First-principles data

When ion-pair dissociation of gaseous ScH into Sc⁺ and H⁻ by electron impact is calculated with PBE0-D3(BJ)//ωB97X-D3(BJ) (remark: not checked against measurements; a ground state's spin is unsure), the Eth (thermochemical, 0 K) is 8.06 eV.
We ran PBEsol on r²SCAN+rVV10 geometries on a shorted FeCAP made of (001)-oriented Pca21 Hf0.5Zr0.5O2 and W(110) electrodes (film thickness 8 cation layers, ordered cations, bcc W constrained to the film's in-plane lattice, abrupt junctions, one domain, P vs. cubic fluorite, top interface fully Al-substituted in its last cation plane and deficient by 1/2 O per cation of that plane, P toward the bottom electrode) (remark: not checked against measurements) and found that its normal component of the electric field within the film (negative if directed against the polarisation) is -2.4 MV/cm.
When CH* on the Mo/N-terminated β-Mo2N(001) surface is calculated with optB88-vdW//rev-vdW-DF2 (remark: the same calculation in rev-vdW-DF2 missed its lab check), the formation energy (reference species: CH4(g), H2(g)) is 0.38 eV.
We ran vdW-DF2 on benzotriazole adsorbed on bare Co(0001) (undissociated, 1.19 molecules/nm²) (remark: the same calculation in r2SCAN+rVV10 missed its lab check) and found that its adsorption energy, defined as E(adsorbate/surface) − E(surface) − E(free adsorbate) is -0.93 eV.
When Cu_i diffusion in cubic AlAs (path: the lowest for long-range travel, charge +1) is calculated with r²SCAN (remark: not checked against measurements), the activation energy for migration under hydrostatic strain, volume change -1.5% is 0.372 eV, the activation energy for migration under hydrostatic strain, volume change +1.5% is 0.382 eV, the lowest migration barrier over all orientations under -2% biaxial strain in the (001) plane is 0.355 eV, the lowest migration barrier over all orientations under +2% biaxial strain in the (001) plane is 0.365 eV, the activation energy for migration in the most favorable orientation, uniaxially stressed along [110] to -1% strain is 0.372 eV and the activation energy for migration in the most favorable orientation, uniaxially stressed along [110] to +1% strain is 0.377 eV.
We ran scalar-relativistic PBE0 on the isolated neutral N–Ca diatomic system (lowest state found, E(AB) − E(A) − E(B)) (remark: not checked against measurements) and found that its interaction energy ΔE_int at 1.5 Å is 0.417 eV, its interaction energy ΔE_int at 1.6 Å is -0.583 eV and its interaction energy ΔE_int at 1.8 Å is -1.354 eV.
When one Cu atom on free-standing graphene with a Stone-Wales defect is calculated with HSE06+rVV10 on r²SCAN+rVV10 geometries (remark: not checked against measurements), the penetration barrier through the sheet from the landing site is 4.97 eV.
We ran HSE06 ΔSCF on r²SCAN geometries on a Zn atom (with a share of the trapped electrons; neighbours O at 1.92, 1.96 and 1.98 Å; nearest metal Ga at 2.41 Å; 2.19 Å from the defect) at interstitial H (charge -1; as a hydroxyl; nearest metals Zn at 2.2 Å, Zn at 2.4 Å, Zn at 2.4 Å, Ga at 2.6 Å and In at 2.9 Å) in amorphous In-Ga-Zn-O (In:Ga:Zn = 1:1:4) (remark: not checked against measurements; a learned potential made the glass; it may ionize in a larger cell; metals trap two of the electrons, and in HSE06 such forms are almost never as stable as charge +1; without the cell's charged background, about 0.2 eV higher per unit of positive charge) and found that its Zn 2p core-level binding energy shift relative to the Zn average in the defect-free film is -0.74 eV.
When vacancy-compensated Al-doped Pca2₁ Hf0.5Zr0.5O2, Al on 18.8% of cation sites and vacancies on 4.69% of O sites (fully relaxed Hf13Zr13Al6O61 supercell, one special quasi-random structure) is calculated with HSE06 on r²SCAN+rVV10 geometries (remark: not checked against measurements), the calculated energy band gap (counting any defect levels) is 5.47 eV.
When oxygen vacancy (V_O) close to the interface between amorphous SiO2 and amorphous InGaZnO4 (1.3 Å into the amorphous InGaZnO4 from interface 1, total charge 0, reaction: the O vacancy + H2 → 2 H on its cations) is calculated with HISS + transition-state theory with a kT/h prefactor (remark: one path at one site in one model; not checked against measurements), the log10 of the forward rate constant (s⁻¹) from the ZPE-corrected barrier at 125 °C is 3.1, the log10 of the forward rate constant (s⁻¹) from the ZPE-corrected barrier at 400 °C is 7.3, the log10(k_rev/s⁻¹) with zero-point energy correction at 125 °C is -1.7 and the log10(k_rev/s⁻¹) with zero-point energy correction at 400 °C is 4.5.
When the reaction MoO2Cl2(g) + 3/2 N2H4(g) → Mo(s) + 3/2 N2(g) + 2 HCl(g) + 2 H2O(g) is calculated with rev-vdW-DF2 (remark: this method missed its lab check, putting depositions too far uphill), the electronic energy of reaction is 0.19 eV, the thermodynamic driving force as ΔG of reaction at 200 °C, each gas at 1 bar is -2.10 eV, the thermodynamic driving force as ΔG of reaction at 300 °C, each gas at 1 bar is -2.50 eV and the thermodynamic driving force as ΔG of reaction at 400 °C, each gas at 1 bar is -2.91 eV.
When the reaction [C3H7O]* + HfCp(NMe2)3 → NMe2* + [C3H7O]Hf(C5H5)(NMe2)2 (HfCp(NMe2)3 = (cyclopentadienyl)tris(dimethylamido)hafnium) at a full inhibitor layer of isopropanol (bound by iPrOH → C3H7O* + ½ H2; 4.0 per nm²), less one molecule per cell, on bare (110) face of tungsten (supercell area of 1.48 nm²) is calculated with rev-vdW-DF2//r²SCAN+rVV10 (remark: not checked against measurements), the reaction energy from the separated reactants to the adsorbed products is -0.48 eV and the energy of the separated products relative to the separated reactants is 0.17 eV.
When the gas-phase reaction TiCl(OMe)3 → TiCl(OMe)2 + OMe is calculated with a collision-limit estimate on r²SCAN-D4//PBE0-D3(BJ) (remark: not checked against measurements), the log10 of the upper-bound first-order rate constant (s⁻¹) in the high-pressure limit at 200 °C is -24.0, the log10 of the upper-bound first-order rate constant (s⁻¹) in the high-pressure limit at 300 °C is -16.4 and the log10 of the upper-bound first-order rate constant (s⁻¹) in the high-pressure limit at 400 °C is -11.0.
When an adlayer of MoCp on Si-terminated tetragonal MoSi2(112) (A = 1.65 nm²) is calculated with rev-vdW-DF2, the Φ at 0.6 adsorbates per nm² is 4.11 eV, the mean net charge per adsorbate from Bader analysis, coverage 0.6 per nm² is 0.25 e, the Φ at 1.2 adsorbates per nm² is 3.80 eV, the mean net charge per adsorbate from Bader analysis, coverage 1.2 per nm² is 0.22 e, the Φ at 1.8 adsorbates per nm² is 3.72 eV and the mean net charge per adsorbate from Bader analysis, coverage 1.8 per nm² is 0.17 e.
We ran r²SCAN+rVV10 on bis(ethylcyclopentadienyl)ruthenium adsorbed on a full inhibitor layer of bis(dimethylamino)dimethylsilane (bound by SiMe2(NMe2)2 + 2 H* → SiC4H13N* + C2H7N; 2.0 per nm²), less one molecule per cell, on amorphous WO3 with an OH density of 4.1 nm⁻², as a model of native W oxide (supercell area of 1.46 nm²) (remark: one patch of a glass that a learned potential made) and found that its shortest distance from the molecule's H to the surface's W is 3.10 Å, its precursor Ru height relative to the top of the undisturbed layer (highest heavy atom) is 0.8 Å and its adsorbate net charge from Bader analysis is 0.01 e.
We ran r²SCAN on Lu-doped wurtzite Al0.83Sc0.17N with Lu on 16.7% of cation sites (cell relaxed to zero stress, single Al32Sc8Lu8N48 SQS, all units switched together via the layered hexagonal phase) (remark: the same calculation in r2SCAN+rVV10 missed its lab check; real films switch at far lower fields) and found that its homogeneous-switching coercive field from the path's steepest slope, forward is 17.4 MV/cm and its intrinsic Ec from the steepest slope of the path (backward) is 19.0 MV/cm.
We ran r²SCAN on r²SCAN+rVV10 geometries on an F atom (bonded to W; one of 3 alike) of intact adsorbed WF6 on adsorbate-free Rh (111) facet (surface concentration Γ = 1.01 nm⁻²) and found that its ground-state partial charge on F from Bader analysis is -0.60 e, its Bader charge of F with the core hole (hole charge included) is 0.02 e, its gain in QTAIM electron population of the adsorbate due to the core hole (exaggerates the charge transfer) is 0.65 and its highest minus lowest initial-state F 1s core-level shift (CLS) among like atoms is 0.07 eV.
When the etch step (*Ge)2(*GeF)SiF + HF(g) → (*Ge)(*GeF)SiF2 + *GeH (HF breaking the Si-Ge back bond; Ge in place of three of the site's Si neighbours) on fluorine-passivated Si(100)-2×1 surface with one fluorine atom on each dimer atom (in-plane cell area of 1.18 nm²) is calculated with r²SCAN+rVV10, the ZPE correction to the activation energy from the adsorbed state is -0.08 eV, the ZPE correction to the transition-state energy relative to the separated reactants is -0.03 eV, the vibrational zero-point correction to ΔE_ads of the unreacted molecule is 0.05 eV and the ZPE correction to the reaction energy (separated reactants → product) is 0.02 eV.
We ran r²SCAN-D4/SMD//B3LYP-D4 on the aqueous cleavage of the Si-Br bond of Si(SiH3)3-Br (a cluster model of silicon after a halogen's etch) by HO2⁻ (keeping its O-O bond) (associative pathway, 3 additional explicit waters, etchant concentration 1 mol/L) (remark: this method missed its lab check; no saddle was found, so a constrained structure stands in for it; in ωB97M-V/SMD it lies below a neighboring minimum, so is no barrier from that side) and found that its Gibbs free energy of the first transition state (Si-O bond formation) relative to the separated reactants at 25 °C is 24.8 kJ mol⁻¹.
When substitutional magnesium (Mg_In) with additional hydrogen near the a-Al2O3/a-In3GaZn2O8 heterointerface (2.4 angstroms inside the In3GaZn2O8 (amorphous) from interface 1) is calculated with r²SCAN (remark: one site in one model; includes a wider rearrangement of the stack; not checked against measurements), the binding energy of H relative to a free H atom (positive if bound), charge state +1 before and after binding is 4.32 eV and the H binding energy with EF at the valence band edge of a-In3GaZn2O8 (free-atom reference, positive = bound) is 4.67 eV.
We ran PBEsol ΔSCF on r²SCAN+rVV10 geometries on a C atom (in C4F5; bonded to 2 F and 2 C) of reacted hexafluorobutadiene (split into C5H3F5 (with CH3 from the slab, with no bond to the surface) and F (on Si)) on a-SiO2 (4.1 Si-CH3/nm²) (surface concentration Γ = 0.69 nm⁻²) (remark: not checked against measurements; one small patch, and a learned potential made the glass; other products may be lower) and found that its C 1s XPS chemical shift referenced to the C atom bonded to C and 2 F in the free C4F6 molecule is -0.62 eV.
We ran r²SCAN with semicore states on an O atom (bonded to 3 Ga at 1.87 to 1.93 Å) (the lower in coupling of 2 such) in Ga2O3 with an amorphous structure (defect-free quenched configuration #4) (remark: such values missed their lab check; a learned potential made the glass) and found that its ¹⁷O C_Q is 3.89 MHz.
When Mg on Ga's site next to interstitial H in wurtzite GaN (P63mc) (charge 0, atom: N with 1 H at 1.03 Å, 3 Ga at 2.02 to 2.03 Å and 1 Mg at 2.16 Å, 1.0 Å from the defect) is calculated with HSE06 ΔSCF on r²SCAN geometries (remark: such values missed their lab check), the N 1s binding energy shift with respect to the pristine bulk is 1.10 eV.
When the reaction Ta(N(CH3)2)5* → Ta(N(CH3)2)4* + N(CH3)2* on N-terminated ε-TaN(10-11) is calculated with rev-vdW-DF2 (remark: this method puts whole depositions too far uphill), the reaction energy at infinite separation of the adsorbed species is -2.47 eV.